DFT results

Cu on C's site in 4H-SiC (space group P63mc) (on the 2a site with 4 Si neighbours at a mean 1.89 Å) was studied in DD-RSH-CAM (remark: a charge may not be stable; this method missed its lab check on levels), where its zero-phonon line for electron capture in charge state +2 equals 1.82 eV, its Franck-Condon shift dFC for capture of an electron by a center of charge +2 equals 0.52 eV, its average phonon energy ⟨ħω⟩ for electron trapping at a defect of charge +2 equals 62 meV, its lower-bound Huang-Rhys factor for capture of an electron by the defect with charge +2 equals 8.4, its classical ΔEb for nonradiative electron capture at charge +2 equals 0.80 eV and its PL peak position for radiative electron capture by the +2 charge state equals 1.29 eV.